O/Al(100) with 6.3 O atoms nm⁻² adsorbed on the originally clean surface, reaction O(g) → O(surface), 1.27 nm² supercell by RPBE//r2SCAN+rVV10 (remark: r2SCAN+rVV10 missed its lab check; a rebuilt layer, which a real surface needn't reach) -> mean reaction energy (from zero up to this coverage) -7.07 eV
rearranged form of bare β-Ga2O3(010), after adsorbing 15.3 HCl per nm², reaction HCl(g) → HCl(surface, split or whole), 1.37 nm² cell by RPBE//r2SCAN+rVV10 (remark: not checked against measurements; a rebuilt layer, which a real surface needn't reach) -> mean reaction energy (from zero up to this coverage) -0.53 eV, mean reaction energy (from 10.2 per nm² up to this coverage) -0.05 eV